Simulation summary

ordered Mg₀.₅Hg₀.₅S [#26] by r²SCAN => Mg RMS displacement per axis at 0 K 0.061 Å, Hg RMS displacement per axis at 0 K 0.046 Å, S RMS displacement per axis at 0 K 0.054 Å
CdSnAsP [R3m] by r2SCAN+rVV10 => Cd RMS displacement per axis at 0 K 0.047 Å, Sn RMS displacement per axis at 0 K 0.041 Å, As RMS displacement per axis at 0 K 0.044 Å, P RMS displacement per axis at 0 K 0.053 Å